{"formula": "amorphous oxide of Ga and Zn in the atomic ratio 1:5", "case": "O atom (bonded to 4 Zn; 3.81 Å from the defect) at an O vacancy (charge +2; the missing O was bonded to 1 Ga and 3 Zn; nearest metals Zn at 1.8 Å, Zn at 2.1 Å, Zn at 2.3 Å, Ga at 2.5 Å and Zn at 3.2 Å)", "xc": "HSE06 on r2SCAN geometries", "remark": "such values missed their lab check; a learned potential made the glass", "¹⁷O quadrupole coupling C_Q (eQV_zz/h) [MHz]": 3.19}
{"formula": "w-AlN", "case": "complex of calcium at the aluminum position and magnesium at the aluminum position (Ca_Al–Mg_Al), charge +1, spin 3/2, about Cs symmetry, nucleus: Mg with 4 N at 1.98 to 2.11 Å, part of the defect, 2.11 Å from the atom with the most spin", "xc": "DD-PBE0 on HSE06 geometries", "remark": "a state with opposed spins is lower; the ground state is unsure; the isotropic part lacks core polarization", "isotropic part of the ²⁵Mg hyperfine tensor [MHz]": 1.61, "axial component b of the ²⁵Mg hyperfine tensor (A∥ = A_iso + 2b) [MHz]": -0.29}